r²SCAN gives ScMn2SiC in Cmcm a Sc 3d contribution to N(E_F) in states per eV per Sc atom of 0.37, a Mn 3d contribution to N(E_F) in states per eV per Mn atom of 0.65, a Si 3p contribution to N(E_F) in states per eV per Si atom of 0.10 and a C 2p contribution to N(E_F) in states per eV per C atom of 0.12.

HSE06 gives RbTl2MoF6 in P21/c a maximum absolute site-projected moment within Mo spheres of 1.76 μ_B.

r²SCAN gives tetragonal HfZrRh2Cu2In2 in #115 an unscreened free-carrier plasma energy ħω_p of 4.14 eV, a lowest-energy plasmon of 13.58 eV, an absorptance averaged over the solar spectrum in the opaque limit of 47 %, a T_lum (film thickness 10 nm) of 31 %, a spectral width of the hyperbolic regime of 0.00 eV and an interband ε_2 averaged over 800–2500 nm of 23.

r²SCAN gives tetragonal Sr2Rh4CuSb3 in #115 an elastic stiffness constant C11 of 141 GPa, an elastic stiffness constant C12 of 72.5 GPa, an elastic stiffness constant C13 of 102 GPa, an elastic stiffness constant C33 of 147 GPa, an elastic stiffness constant C44 of 41.2 GPa and an elastic stiffness constant C66 of 32.3 GPa.

r²SCAN+rVV10 gives Cs3LaTb2Te6 in C2/m an energy separation between the two highest valence bands of 0.00 eV.

r²SCAN predicts that orthorhombic Fe2ZrIn in #51 has an In NQCC (absolute value) of 107 MHz and an In NQR frequency ν_NQR (highest line) of 17.6 MHz.

r²SCAN predicts that tetragonal SrPdCuSb2 in #129 has an incompressibility of 74 GPa.

r²SCAN predicts that Ir-193 Mossbauer data on orthorhombic Rh14IrZn in #38 has an isomer shift at Ir nuclei with respect to a metallic Ir absorber of 0.57 mm/s.

r²SCAN+rVV10 gives monoclinic C7H19IN2 in #4 an E above hull of 52 meV atom⁻¹, a crystal binding energy relative to isolated atoms of 4.01 eV/atom, a density ρ of 1.62 g cm⁻³ and a formation enthalpy with spin-orbit coupling of -0.234 eV/atom.

r²SCAN gives La2Si in C2/m a 5d-projected electron count per La site in the occupied bands of 2.2, a mean energy of the filled lanthanum 5d states measured from the Fermi level of -1.31 eV, a 4f-projected electron count per La site in the occupied bands of 0.1, a mean energy of the filled lanthanum 4f states measured from the Fermi level of -1.09 eV, a 3p-projected electron count per Si site in the occupied bands of 2.9 and a mean energy of the filled silicon 3p states measured from the Fermi level of -2.13 eV.

r²SCAN gives Ba2GdNbO6 in Fm-3m a density of states effective mass for electrons of 3.0 m_e, an effective DOS N_c (T = 300 K) of 1.3e+20 cm^-3, an energy difference from the first conduction band to the next with the same spin of 0.00 eV, an energy of the opposite-spin conduction band minimum above the CBM of 0.17 eV, an effective mass of a hole (m*_h) of 1.1 m_e and a hole density-of-states effective mass of 3.3 m_e.

r²SCAN shifted to the HSE06 gap gives orthorhombic Rb4Zn2SnGe in #38 a theoretical absorption onset relative to the band gap of 0.33 eV, a direct absorption edge (α = 10 μm⁻¹) of 1.76 eV, a direct contribution to the absorption coefficient at 589 nm of 37 per μm and an ideal solar conversion efficiency of a 0.5 micron thick PV cell without phonon-assisted absorption of 20.0 %.